Bi2Pd6Sn (I4mm, no. 107) by r2SCAN -> energy of formation -0.35 eV/atom
Ge4Lu3Pt4 (Immm, no. 71) by r2SCAN -> energy of formation -1.00 eV/atom
NbB4N4 (P3m1) by PBE -> energy of formation -0.79 eV/atom
lithium monoboride (P6/mmm, no. 191) by r2SCAN+rVV10 -> energy of formation -0.10 eV/atom
NaCrTe2 (P-3m1) by r2SCAN -> energy of formation -0.77 eV/atom
Hf3Zr2FeSn3 (P63/mcm) by r2SCAN -> energy of formation -0.44 eV/atom
BiBr2CuS (Cmcm, no. 63), spin-restricted by r2SCAN+rVV10 -> energy of formation -0.53 eV/atom
caesium tellurite (P321, no. 150) by r2SCAN+rVV10 -> energy of formation -1.67 eV/atom